Computed values

We ran SevenNet-l3i5 (machine-learned potential) on the (100) facet of TlBiSSe (C2/m, no. 12) (slab thickness = 7.5 Å) and found that its E_surf is 0.1 J m⁻².
We ran PET-MAD-S 1.6 (machine-learned potential) on the (001) facet of Ti2WSi6 (C2/m, no. 12) (slab thickness = 9.1 Å) and found that its E_surf is 1.9 J m⁻².
When the (11-20) surface of SnGe2Se3 (P3m1) (4.0 Å film) is calculated with PBEsol, the E_surf is 0.3 J m⁻².
We ran MACE-MPA-0 (machine-learned potential) on the (11-20) facet of Pb5S3Te2 (R-3m, no. 166) (slab thickness = 6.5 Å) and found that its E_surf is 0.4 J m⁻².
We ran PBEsol on the (11-20) facet of ilmenite CdSnO3 (slab thickness = 5.5 Å) and found that its E_surf is 1.1 J m⁻².
We ran r2SCAN on the (110) facet of K2BrI (P4/mmm, no. 123) (slab thickness = 14.8 Å) (remark: doubtful: it includes the strain energy of another functional's geometry) and found that its E_surf is 0.2 J m⁻².
When the (100) facet of GaAl4Sb5 (Imm2, no. 44) (slab thickness = 8.7 Å) is calculated with SevenNet-l3i5 (machine-learned potential), the E_surf is 0.5 J m⁻².
When the (10-10) facet of LiGaS2 (P-3m1, no. 164) (slab thickness = 9.2 Å) is calculated with PBE+D3(BJ) (remark: doubtful: it includes the strain energy of another functional's geometry), the E_surf is 0.8 J m⁻².
When the (001) facet of tetragonal γ-LiAlO2 (slab thickness = 6.3 Å) is calculated with PBEsol, the E_surf is 1.7 J m⁻².
When the (0001) facet of hexagonal NbSi2 (slab thickness = 6.6 Å) is calculated with PBEsol, the E_surf is 2.5 J m⁻².
We ran r2SCAN+D3(BJ)-ATM on the (11-20) surface of Ga2BSbAs2 (P3m1) (9.7 Å film) and found that its E_surf is 0.9 J m⁻².
We ran PET-OMAD-S (machine-learned potential) on the (110) facet of TaC (F-43m, no. 216) (slab thickness = 10.2 Å) and found that its E_surf is 2.5 J m⁻². As measured, TaC (phase not stated) has a mean surface energy of 1.29 J/m² (1373 K).
We ran PBEsol on the (100) surface of cubic GeTe (Fm-3m) (12.0 Å film) (remark: doubtful: the cells may differ in a second way, such as a distortion that only some of them made, so their differences needn't come from the stated change) and found that its E_surf is 0.2 J m⁻².
When the (10-10) facet of WZ AlAs (slab thickness = 10.4 Å) is calculated with PET-OMat-S (machine-learned potential), the E_surf is 0.6 J m⁻².
We ran PBEsol on the (11-20) facet of Si5CGe4 (R3m, no. 160) (slab thickness = 5.6 Å) and found that its E_surf is 0.8 J m⁻².
When the (11-20) surface of theta-TaN (P-6m2) (5.9 Å film) is calculated with PBE (remark: doubtful: it includes the strain energy of another functional's geometry), the E_surf is 3.2 J m⁻².
When the (11-20) facet of AgBiS2 (R-3m, no. 166) (slab thickness = 4.1 Å) is calculated with PBEsol+D3(BJ) (remark: doubtful: it includes the strain energy of another functional's geometry), the E_surf is 0.4 J m⁻².
When the (110) facet of GeSiO4 (C222_1, no. 20) (slab thickness = 5.1 Å) is calculated with PBE+D3(BJ) (remark: doubtful: it includes the strain energy of another functional's geometry), the E_surf is 0.6 J m⁻².
We ran PBE on the (010) facet of monoclinic Cu2SnS3 (slab thickness = 17.1 Å) (remark: doubtful: it includes the strain energy of another functional's geometry) and found that its E_surf is 0.5 J m⁻².
We ran PW91 on the (010) facet of YScInN3 (Imm2, no. 44) (slab thickness = 4.7 Å) (remark: doubtful: it includes the strain energy of another functional's geometry) and found that its E_surf is 0.9 J m⁻².
We ran PBE on the (10-10) facet of MoP (P6_3/mmc, no. 194) (slab thickness = 5.5 Å) (remark: doubtful: it includes the strain energy of another functional's geometry) and found that its E_surf is 1.5 J m⁻².
When the (110) facet of CdTe (slab thickness = 9.4 Å) is calculated with PBE, the E_surf is 0.2 J m⁻².
When the (10-10) surface of wurtzite GaSb (P63mc) (3.7 Å film) is calculated with PBEsol, the E_surf is 0.4 J m⁻².
We ran PET-OMat-S (machine-learned potential) on the (001) facet of Co2Ni3 (Immm, no. 71) (slab thickness = 18.4 Å) and found that its E_surf is 2.6 J m⁻².
We ran MACE-MPA-0 (machine-learned potential) on the (001) facet of Co2NiSi6 (Immm, no. 71) (slab thickness = 11.2 Å) and found that its E_surf is 1.5 J m⁻².
When the (001) facet of Te (Pm-3m, no. 221) (slab thickness = 12.8 Å) is calculated with PBEsol (remark: doubtful: it includes the strain energy of another functional's geometry), the E_surf is 0.3 J m⁻².
When the (001) facet of TiRuGe (P4/nmm, no. 129) (slab thickness = 12.1 Å) is calculated with PBEsol, the E_surf is 1.0 J m⁻².
When the (100) facet of IrCuAl4 (I422, no. 97) (slab thickness = 9.1 Å) is calculated with PBE, the E_surf is 1.4 J m⁻².
When the (110) facet of body-centered cubic K (slab thickness = 14.8 Å) is calculated with r2SCAN (remark: doubtful: it includes the strain energy of another functional's geometry), the E_surf is 0.1 J m⁻². In experiments on K (Im-3m), the mean surface energy is 0.12 J/m².
When the (100) facet of orthorhombic PdSi (slab thickness = 13.9 Å) is calculated with PBEsol, the E_surf is 1.8 J m⁻².
We ran PBE on the (010) facet of CoAl6 (Immm, no. 71) (slab thickness = 3.8 Å) and found that its E_surf is 1.1 J m⁻².
When the (110) surface of L10 NiFe (P4/mmm) (7.0 Å film) is calculated with PBEsol, the E_surf is 2.8 J m⁻².